DFT results

Task: estimate the r²SCAN result for SnGe4Se5 (space group Immm).
Answer: distance from Se to its farthest first-shell neighbor 2.961 Å

Q: What does r²SCAN give for Sc2Pd3Ag (space group P4mm) (+2% biaxial strain in the (001) plane)?
A: The unit cell dimension a is 3.485 Å, the lattice parameter c is 8.715 Å, the calculated density is 8.112 g/cm^3, the mean nearest-neighbor separation is 2.807 Å, the minimum distance from Pd to its nearest neighbors is 2.761 Å and the distance from Pd to its farthest first-shell neighbor is 3.485 Å.